When an N vacancy near the interface of Si3N4 on the polar faces of Al0.25Ga0.75N (3.3 Å into the Al0.25Ga0.75N from interface 2, the N face, (000-1), of Al0.25Ga0.75N against Si3N4, at a site bonded to 1 Al + 3 Ga) is calculated with r²SCAN (remark: one site in one model; a metastable level in HSE06; not converged with the cell's size; the same calculation in HSE06 missed its lab check), the ε(+3/+2) − E_VBM, Al0.25Ga0.75N is 0.43 eV.
We ran r²SCAN on missing O atom near the interface of an Al2O3 film on Al0.25Ga0.75N(0001) (3.0 Å into the amorphous Al2O3 from interface 1, the Ga face, (0001), of Al0.25Ga0.75N against Al2O3, at a site bonded to 4 Al) (remark: one site in one model; the same calculation in HSE06 missed its lab check) and found that its ε(+1/0) − E_VBM, Al0.25Ga0.75N is 2.82 eV.
When the H interstitial at SiO2/polar Al0.25Ga0.75N interfaces (4.8 Å into the Al0.25Ga0.75N from interface 2, the N face, (000-1), of Al0.25Ga0.75N against SiO2, bonded to 1 N at charge +1, bonded to 2 Al + 1 Ga at charge -1) is calculated with r²SCAN (remark: one site in one model; the same calculation in HSE06 missed its lab check), the ε(+1/-1) − E_VBM, Al0.25Ga0.75N is 2.35 eV.